We ran r²SCAN on Os2Al3 [I4/mmm] and found that its lightness in the CIE L*a*b* color space is 67, its CIELAB a* is -4, its yellowness (b*) is -1 and its C* (CIELAB color) is 4. When LaPdAl2Ge [I4mm] is calculated with r²SCAN, the lightness in the CIE L*a*b* color space is 79, the CIELAB a* is 0.00, the yellowness (b*) is 1 and the C* (CIELAB color) is 1. When CaLaPdGa [Amm2] is calculated with r²SCAN, the lightness in the CIE L*a*b* color space is 79, the CIELAB a* is -4, the yellowness (b*) is 4 and the C* (CIELAB color) is 5. We ran r²SCAN on Sr2NiIr2 [Immm] and found that its lightness in the CIE L*a*b* color space is 75, its CIELAB a* is 2, its yellowness (b*) is 1 and its C* (CIELAB color) is 2. When ZrFePd6 [P4/mmm] is calculated with r²SCAN, the lightness in the CIE L*a*b* color space is 83, the CIELAB a* is -3, the yellowness (b*) is -2 and the C* (CIELAB color) is 4. We ran r²SCAN on BaAg2Zn3 [C2/m] and found that its lightness in the CIE L*a*b* color space is 86, its CIELAB a* is -1, its yellowness (b*) is 6 and its C* (CIELAB color) is 6. When Mg4PtAu [P4/mmm] is calculated with r²SCAN, the lightness in the CIE L*a*b* color space is 89, the CIELAB a* is 2, the yellowness (b*) is -2 and the C* (CIELAB color) is 2. We ran r²SCAN on Cu2SeF [C2/m] and found that its lightness in the CIE L*a*b* color space is 55, its CIELAB a* is 12, its yellowness (b*) is 21 and its C* (CIELAB color) is 24.